Calculated properties

DFT (PBEsol) gives Mg5Ag4Cu (P4/mmm) a density of states within about 0.4 eV of the Fermi level of 0.277 states/eV per atom.

HISS gives N4NbTiZr2 (P4mm, no. 99) a density of states within about 0.4 eV of the Fermi level of 0.285 states/eV per atom.